Within r²SCAN+rVV10, the (110) surface of Li2In2GeSe6 (Cc) (remark: perhaps lowered by a distortion) is found to have a surface energy of 0.4 J/m2.

Within DFT-HSE06, Cr1 Ga15 Si8 Te8 (C2) is found to have a calculated band gap of 0.6 eV.

Zn2InGaO5 (P63/mmc) was studied in r²SCAN+rVV10, where its bulk modulus equals 177 GPa.

Within DFT-r2SCAN, Ac2 Ga5 Ir3 (Ibam) is found to have a formation energy of -0.8 eV/atom.

Within r²SCAN+rVV10, In1 S3 Sc1 (Fddd) is found to have a volume of 22 Å³/atom.

Dy1 Pd4 Si3 (P4/mmm) was studied in DFT-r2SCAN, where its formation energy equals -0.8 eV/atom.

Within the study of adsorption in HSE06 (starting from r²SCAN's structures), the (01-12) surface of Mg2AlCr3S8 (R-3m) is found to have an adsorption energy of C by HSE06 of 5.03 eV.

Within a search for surface states (r²SCAN+rVV10), Ba1 S3 (P-421m) (remark: may differ on a face or cut of like energy) is found to have a calculated semilocal surface band gap of 1.66 eV.